Computed values

Ir-Au compound Ir2Au in I4/mmm by HSE06 → D(E) averaged from about 0.2 eV below to about 0.2 eV above EF 0.591 states/eV per atom, Fermi velocity averaged over the Fermi surface 5.122 10⁵ m/s
zirconium gallium carbide (Zr2GaC) in R-3m by r2SCAN+rVV10 → D(E) averaged from about 0.2 eV below to about 0.2 eV above EF 0.306 states/eV per atom, Fermi velocity averaged over the Fermi surface 5.773 10⁵ m/s, total energy with respect to the R3m structure -23.76 meV per atom
Mg2AuCu in P4/mmm, on the lattice of Mg2AuAg by LDA → D(E) averaged from about 0.2 eV below to about 0.2 eV above EF 0.295 states/eV per atom, Fermi velocity averaged over the Fermi surface 11.21 10⁵ m/s
Pd-Ni compound Pd4Ni in Immm by PBEsol → D(E) averaged from about 0.2 eV below to about 0.2 eV above EF 1.683 states/eV per atom, spin polarization around the Fermi energy -53.67 %, isotropic shear modulus μ (Hill approximation) 65.27 GPa, VRH Young's modulus 177.0 GPa, maximum local spin moment 0.945 Bohr magnetons, Poisson's ratio from the Hill-averaged bulk and shear moduli 0.356
zirconium aluminum carbide (Zr5AlC2) in P-6m2 by HSE12s → D(E) averaged from about 0.2 eV below to about 0.2 eV above EF 0.323 states/eV per atom
Zr4CN3 in Pmmm by PBEsol → D(E) averaged from about 0.2 eV below to about 0.2 eV above EF 0.315 states/eV per atom, isotropic shear modulus μ (Hill approximation) 170.4 GPa, VRH Young's modulus 420.0 GPa, Poisson's ratio from the Hill-averaged bulk and shear moduli 0.232, speed of sound (longitudinal, polycrystalline) 8.221 km/s, vt (polycrystal) 4.856 km/s
calcium platinum silicide (CaPt3Si) in I4mm by mBEEF → D(E) averaged from about 0.2 eV below to about 0.2 eV above EF 0.222 states/eV per atom
Ti-Cu-Zn-Cd compound TiCuZnCd in Pmmm, at the lattice parameters of TiCuZnAl by PBEsol → D(E) averaged from about 0.2 eV below to about 0.2 eV above EF 1.043 states/eV per atom, Fermi velocity averaged over the Fermi surface 3.123 10⁵ m/s
A15 Nb3Pt in Pm-3n by r2SCAN+rVV10 → D(E) averaged from about 0.2 eV below to about 0.2 eV above EF 1.275 states/eV per atom
ScCu4Au in F-43m by r²SCAN → D(E) averaged from about 0.2 eV below to about 0.2 eV above EF 0.573 states/eV per atom
Ti5Zn in P4/mmm by LDA → D(E) averaged from about 0.2 eV below to about 0.2 eV above EF 1.487 states/eV per atom
W-Ru-Cu compound W2RuCu in Cmmm by rSCAN → D(E) averaged from about 0.2 eV below to about 0.2 eV above EF 0.563 states/eV per atom